Formula & Space group & Theory & Calculated direct gap E_g^dir [eV] \\
\hline
SrTaO3F & Cmc21 & hybrid DFT (HSE06) & 5.97 \\